Calculated properties

trigonal CsPbMn2Cl8 (space group P-3); r²SCAN+U+rVV10; average Bader volume of Cs: 38.1 Å³; average Bader volume of Pb: 20.9 Å³; average Bader volume of Mn: 13.7 Å³; average Bader volume of Cl: 32.3 Å³
triclinic Tl2SrPu3O12 (space group P-1); r²SCAN+U; average Bader volume of Tl: 30.6 Å³; average Bader volume of Sr: 16.9 Å³; average Bader volume of Pu: 13.5 Å³; average Bader volume of O: 15.3 Å³
cubic SrFe4Sb12 (space group Im-3); DFT (r2SCAN); average Bader volume of Sr: 18.8 Å³; average Bader volume of Fe: 13.6 Å³; average Bader volume of Sb: 26.6 Å³
monoclinic SrPd2In3 (space group C2/m); DFT (r2SCAN); average Bader volume of Sr: 20.2 Å³; average Bader volume of Pd: 25.0 Å³; average Bader volume of In: 23.2 Å³
tetragonal Tl2TeI2Cl4 (space group I4/m); r²SCAN+rVV10; average Bader volume of Tl: 31.7 Å³; average Bader volume of Te: 18.7 Å³; average Bader volume of I: 42.5 Å³; average Bader volume of Cl: 30.2 Å³
monoclinic GeN2I2 (space group C2/m); r²SCAN+rVV10; average Bader volume of Ge: 19.1 Å³; average Bader volume of N: 19.7 Å³; average Bader volume of I: 45.3 Å³
monoclinic SrIBr2 (space group C2/m); r²SCAN+rVV10; average Bader volume of Sr: 19.3 Å³; average Bader volume of I: 47.0 Å³; average Bader volume of Br: 41.4 Å³
monoclinic Ir2InSi (space group P2/m); DFT (r2SCAN); average Bader volume of Ir: 19.0 Å³; average Bader volume of In: 15.8 Å³; average Bader volume of Si: 7.2 Å³
monoclinic SrAg3Ga2 (space group C2/m); DFT (r2SCAN); average Bader volume of Sr: 20.5 Å³; average Bader volume of Ag: 21.6 Å³; average Bader volume of Ga: 21.6 Å³
monoclinic Mg2Ag2Al (space group C2/c); DFT (r2SCAN); average Bader volume of Mg: 6.5 Å³; average Bader volume of Ag: 27.4 Å³; average Bader volume of Al: 22.2 Å³
Fr2NaAsO4 (space group P21/m); DFT (r2SCAN); average Bader volume of Fr: 37.2 Å³; average Bader volume of Na: 8.6 Å³; average Bader volume of As: 7.8 Å³; average Bader volume of O: 17.8 Å³
tetragonal Hf5MnRh4 (space group P4/mmm); DFT (r2SCAN); average Bader volume of Hf: 13.5 Å³; average Bader volume of Mn: 17.4 Å³; average Bader volume of Rh: 21.0 Å³
Sr2CaMg5 (space group I4/mmm); DFT (r2SCAN); average Bader volume of Sr: 24.9 Å³; average Bader volume of Ca: 17.9 Å³; average Bader volume of Mg: 36.8 Å³
tetragonal La2ScIn (space group I4/mmm); DFT (r2SCAN); average Bader volume of La: 28.4 Å³; average Bader volume of Sc: 21.2 Å³; average Bader volume of In: 40.1 Å³
AgS (space group P63/mmc); DFT (r2SCAN); average Bader volume of Ag: 21.4 Å³; average Bader volume of S: 22.8 Å³
ThCr2Si2-type NpCo2Si2; DFT (r2SCAN); average Bader volume of Np: 19.1 Å³; average Bader volume of Co: 13.1 Å³; average Bader volume of Si: 14.2 Å³
rhombohedral FrGdSe2 (space group R-3m); r²SCAN+rVV10; average Bader volume of Fr: 40.6 Å³; average Bader volume of Gd: 17.9 Å³; average Bader volume of Se: 37.6 Å³
orthorhombic Ba2BiVO6 (space group Cmc21); DFT (r2SCAN); average Bader volume of Ba: 25.4 Å³; average Bader volume of Bi: 23.6 Å³; average Bader volume of V: 7.8 Å³; average Bader volume of O: 17.7 Å³
monoclinic Ca2MnVO6 (space group P21/m); r²SCAN+U; average Bader volume of Ca: 11.1 Å³; average Bader volume of Mn: 7.7 Å³; average Bader volume of V: 6.1 Å³; average Bader volume of O: 12.1 Å³
tetragonal MoPt3 (space group P4/mmm); DFT (r2SCAN); average Bader volume of Mo: 12.4 Å³; average Bader volume of Pt: 16.1 Å³
orthorhombic Sr3Ag2Sb3 (space group Cmcm); r²SCAN+rVV10; average Bader volume of Sr: 21.0 Å³; average Bader volume of Ag: 25.3 Å³; average Bader volume of Sb: 39.6 Å³
monoclinic NaV2Cl6 (space group C2/m); r²SCAN+U; average Bader volume of Na: 9.6 Å³; average Bader volume of V: 10.2 Å³; average Bader volume of Cl: 29.7 Å³
PtP2O7 (space group P21/c); DFT (r2SCAN); average Bader volume of Pt: 12.2 Å³; average Bader volume of P: 2.8 Å³; average Bader volume of O: 14.5 Å³
orthorhombic TaV4Ga3 (space group Immm); DFT (r2SCAN); average Bader volume of Ta: 16.5 Å³; average Bader volume of V: 12.3 Å³; average Bader volume of Ga: 16.4 Å³
orthorhombic Ba2BeNpS5 (space group Cmc21); r²SCAN+rVV10; average Bader volume of Ba: 25.8 Å³; average Bader volume of Be: 2.4 Å³; average Bader volume of Np: 19.1 Å³; average Bader volume of S: 31.0 Å³
tetragonal Ta4MoIr5 (space group P4/mmm); DFT (r2SCAN); average Bader volume of Ta: 12.8 Å³; average Bader volume of Mo: 12.8 Å³; average Bader volume of Ir: 18.4 Å³
orthorhombic V12NiGe3 (space group Pmmm); DFT (r2SCAN); average Bader volume of V: 11.6 Å³; average Bader volume of Ni: 15.9 Å³; average Bader volume of Ge: 18.1 Å³
CaNi5As2 (space group Immm); DFT (r2SCAN); average Bader volume of Ca: 12.5 Å³; average Bader volume of Ni: 12.9 Å³; average Bader volume of As: 17.0 Å³
orthorhombic Ca2Rh4Sn3 (space group Cmce); DFT (r2SCAN); average Bader volume of Ca: 13.5 Å³; average Bader volume of Rh: 22.2 Å³; average Bader volume of Sn: 20.4 Å³
monoclinic Y6SnSi2Te3 (space group C2/m); r²SCAN+rVV10; average Bader volume of Y: 16.8 Å³; average Bader volume of Sn: 40.7 Å³; average Bader volume of Si: 36.2 Å³; average Bader volume of Te: 41.2 Å³
orthorhombic La2Ni5Cu5 (space group Pmmm); DFT (r2SCAN); average Bader volume of La: 19.9 Å³; average Bader volume of Ni: 13.2 Å³; average Bader volume of Cu: 13.7 Å³
trigonal NaAgSnCl6 (space group P-31c); r²SCAN+rVV10; average Bader volume of Na: 8.8 Å³; average Bader volume of Ag: 19.6 Å³; average Bader volume of Sn: 12.7 Å³; average Bader volume of Cl: 29.8 Å³